* Ta4C2PS [P-6m2]: GGA-PBEsol (remark: without LO-TO splitting) highest phonon wavenumber at q = 0 (without LO–TO splitting) 667 cm-1
* NbTiSc2Ge2 [P-4m2]: LAK average volume per atom 19.3 Å³/atom
* Ga4AgCuAs2Te4 [C222]: GGA-PBEsol incompressibility 57 GPa
* Ag3Pt5 [R-3m]: MS0 average volume per atom 15.3 Å³/atom